At the transition-state theory with Eckart tunneling on ωB97M-V//ωB97X-D3(BJ) level, the gas-phase addition MoO2(acac)2 + Si2H6 → MoO(SiH3O)(SiH3)(acac)2 (acac: acetylacetonate) (remark: not checked against measurements; a lower saddle may exist; may be far slower at low pressure) shows a log10 of the reaction probability per collision (100 °C, high-pressure limit) of -30.1, a log10 of the reaction probability per collision (200 °C, high-pressure limit) of -25.2, a log10 of the reaction probability per collision (300 °C, high-pressure limit) of -22.0 and a log10 of the reaction probability per collision (400 °C, high-pressure limit) of -19.7.